Computed values

formula & symmetry & case & theory & remark & electron effective mass [m_0] \\
\hline
KSbS2 & R-3m & - & TPSS & - & 0.25 \\
monoclinic ZrMoO₅ & Pm & - & GGA-PBE & doubtful & 0.81 \\
monoclinic InCu₇O₄ & C2/m & - & GGA-PBEsol & doubtful: the gap is so narrow that the bands may be inverted & 0.15 \\
trigonal ordered Mg₀.₅Zn₀.₅O & P3̄m1 & - & DFT-LDA & - & 0.29 \\
Ta2O5 & Pmmn & -2.25% uniaxial strain along [010] & r²SCAN & - & 0.51 \\
MgZn2S3 & P3m1 & - & PBEsol+D3 & - & 0.19 \\
trigonal InGa₄YN₆ & P3m1 & - & rev-vdW-DF2 & - & 0.14 \\
tetragonal YSi₂TaO₈ & I4̄m2 & - & GGA-PBEsol & - & 1.87 \\